Calculated properties

a (110)-oriented intermetallic AuAg$_{8}$ surface (I4/mmm, no. 139) (6.1 Å thick) was studied in PBEsol (remark: doubtful: the k-mesh, or the interpolation on it, may be too coarse), where its mean density of states in a window of roughly ±0.2 eV centred on E$_{F}$ equals 0.330 states/eV per atom.
Within HSE06, a (10$\bar{1}$0) slab of calcium vanadium germanide CaVGe$_{3}$ (P6$_{3}$/mmc, no. 194) (10.6 Å thick) is found to have a calculated bandgap energy of 0.00 eV.
Within PBEsol, a CePd2In(10-10) slab (#194) (8.0 Å thick film) is found to have a specific surface energy of 1.51 J/m^2.
Within vdW-DF2, the point defect P$_{\mathrm{N}}$ in scandium aluminum nitride Sc$_{3}$AlN$_{2}$ (P6$_{3}$/mmc, no. 194) (substituted fraction x = 1/16) (remark: doubtful: it includes the strain energy of another functional's geometry) is found to have a substitutional energy of 2.89 eV.
A (100) slab of hafnium palladium silicide Hf$_{2}$PdSi$_{2}$ (C2/m, no. 12) (4.5 Å thick) was studied in r2SCAN, where its mean density of states in a window of roughly ±0.2 eV centred on E$_{F}$ equals 0.638 states/eV per atom.
Within r²SCAN+D4, a (100)-oriented InAl$_{2}$NP$_{2}$ surface (Imm2, no. 44) (3.8 Å thick) is found to have an electron affinity of 3.29 eV.
Within r²SCAN+SOC, the yttrium gold aluminum germanide Y$_{3}$AuAl$_{3}$Ge$_{2}$ (P$\bar{6}$2m, no. 189) is found to have a mean density of states in a window of roughly ±0.2 eV centred on E$_{F}$ of 0.463 states/eV per atom.
Within PBEsol, a (001)-oriented intermetallic MgAg$_{3}$ZnGa surface (P2$_{1}$/m, no. 11) (8.9 Å thick) is found to have a mean density of states in a window of roughly ±0.2 eV centred on E$_{F}$ of 0.335 states/eV per atom.
a (11$\bar{2}$0)-oriented intermetallic PtAuBi$_{2}$ surface (R$\bar{3}$m, no. 166) (8.0 Å thick) was studied in WC, where its calculated bandgap energy equals 0.00 eV.
the strontium indium oxide SrIn$_{2}$O$_{4}$ (P2$_{1}$/m, no. 11) was studied in r2SCAN, where its median optical transition energy equals 8.784 eV.
A (001) slab of tantalum niobium oxide TaNb$_{2}$O$_{6}$ (P4$_{2}$/mnm, no. 136) (8.7 Å thick) was studied in HSE06, where its mean density of states in a window of roughly ±0.2 eV centred on E$_{F}$ equals 0.307 states/eV per atom.
Within optB88-vdW, the neutral point defect V$_{\mathrm{Pt}}$ (site 3 of 4) in intermetallic MoPt$_{9}$In$_{2}$ (P4/mmm, no. 123) (24-atom supercell, elemental reference states) (remark: doubtful: it includes the strain energy of another functional's geometry) is found to have an E$_{form}$ of 0.88 eV.
Se substituting for Br in Cs4Cl3Br (Pm-3m) (1 in 4) was studied in RS-DDH (remark: doubtful), where its calculated widest band gap in the vicinity of the Fermi level equals 3.626 eV and its calculated energy gap between occupied and unoccupied states equals 3.626 eV.
Within WC, a (100)-oriented intermetallic Nb$_{8}$Sn surface (I4/mmm, no. 139) (9.8 Å thick) (remark: doubtful: it includes the strain energy of another functional's geometry) is found to have a specific surface energy of 2.70 J/m^2.
Within SevenNet-0 (machine-learned potential), the neutral point defect V$_{\mathrm{Sc}}$ in intermetallic ScCoCuSn (F$\bar{4}$3m, no. 216) (32-atom supercell, elemental reference states) is found to have an E$_{form}$ of 0.81 eV.
the titanium silicide TiSi (C2/c, no. 15) was studied in r2SCAN, where its θ$_{D}$ from the mean sound velocity equals 648.4 K.
The neutral point defect V$_{\mathrm{Y}}$ (site 1 of 2) in Y$_{4}$SnN$_{2}$S (P$\bar{6}$m2, no. 187) (periodic cell with 32 atoms) was studied in r2SCAN, where its mean density of states in a window of roughly ±0.4 eV centred on E$_{F}$ equals 0.311 states/eV per atom.
The point defect Sn$_{\mathrm{Mg}}$ in intermetallic Sr$_{2}$MgZn (R3m, no. 160) (substituted fraction x = 1/7) was studied in HSE06, where its mean density of states in a window of roughly ±0.4 eV centred on E$_{F}$ equals 0.736 states/eV per atom.
Within SCAN+rVV10, the neutral point defect V$_{\mathrm{Ba}}$ (4-fold site) in barium bismuth arsenide Ba$_{5}$BiAs$_{2}$ (I4/mcm, no. 140) (periodic cell with 32 atoms) is found to have a mean density of states in a window of roughly ±0.4 eV centred on E$_{F}$ of 0.347 states/eV per atom.
The point defect Cr$_{\mathrm{Sc}}$ in 2H-ScCuO$_{2}$ (P6$_{3}$/mmc, no. 194) (25% Cr-doped) was studied in HSE06, where its calculated widest band gap in the vicinity of the Fermi level equals 3.091 eV, its calculated energy gap between occupied and unoccupied states equals 3.091 eV, its net magnetic moment of the simulation cell (spin only) equals 3 Bohr magnetons and its maximum site-projected spin moment equals 2.710 Bohr magnetons. In experiments on undoped ScCuO2 (phase not stated), the optical gap is 3.3 eV.
Within SG4, the titanium cobalt silicide TiCoSi (P$\bar{6}$2m, no. 189) is found to have a V/N of 12.6 Å³/atom.
The point defect Si$_{\mathrm{Al}}$ (4-fold site) in magnesium indium aluminum oxide MgInAlO$_{4}$ (Cm, no. 8) (substituted fraction x = 1/4) was studied in PBEsol, where its substitutional energy equals 2.08 eV.
The (110) surface of WFe2Al (P4/mmm) (16.1 Å film) was studied in MS-B86bl, where its mean density of states in a window of roughly ±0.2 eV centred on E$_{F}$ equals 0.512 states/eV per atom.
Within BEEF-vdW, S substituting for O (next to 2 Fe and 2 Ti) in FeTi2O5 (P-1) (1 in 20) is found to have a net magnetic moment of the simulation cell (spin only) of 0.000 Bohr magnetons and a maximum site-projected spin moment of 3.523 Bohr magnetons.
A (010)-oriented film of copper phosphide CuP$_{4}$ (with a thickness of about 7 Å) was studied in r2SCAN, where its mean density of states in a window of roughly ±0.2 eV centred on E$_{F}$ equals 0.314 states/eV per atom.
Ag substituting for Cu in CuNO3 (R-3c) (1 in 8) was studied in r2SCAN, where its substitutional energy equals 0.25 eV.
Cu$_{3}$Ga$_{3}$S$_{2}$O$_{4}$ (P$\bar{1}$, no. 2) was studied in r2SCAN (remark: doubtful: it includes the strain energy of another functional's geometry), where its formation energy referenced to the R$\bar{3}$m phases of CuGaO$_{2}$ and CuGaS$_{2}$ equals 81.38 meV atom⁻¹.
Within r2SCAN, a (100)-oriented intermetallic SrAgIn$_{2}$Sn surface (I4mm, no. 107) (4.6 Å thick) is found to have a vacuum work function of 3.97 eV.
Within PBEsol+DMFT, intermetallic TaRu$_{2}$In (P4/mmm, no. 123) is found to have a calculated bandgap energy of 0.00 eV.
Within TASK, a (010) slab of yttrium iridium silicide Y$_{2}$IrSi (Amm2, no. 38) (10.3 Å thick) is found to have a vacuum work function of 3.43 eV.
Within WC, intermetallic SrZn$_{5}$ (P6/mmm, no. 191) is found to have a mean density of states in a window of roughly ±0.4 eV centred on E$_{F}$ of 0.373 states/eV per atom.
The neutral point defect Sc$_{\mathrm{Ir}}$ (site 3 of 3) in intermetallic Sc$_{6}$Ir$_{5}$Pt (Cmmm, no. 65) (periodic cell with 36 atoms) was studied in HSE06, where its mean density of states in a window of roughly ±0.4 eV centred on E$_{F}$ equals 0.279 states/eV per atom.